We ran DD-PBE0 on interstitial H in amorphous In-Mg oxide (In:Mg = 5:1) (remark: a learned potential made the glass; not checked against measurements) and found that its standard deviation σ of the site-resolved (+1/-1) charge-state transition levels (hydride centers only at charge -1) is 0.20 eV.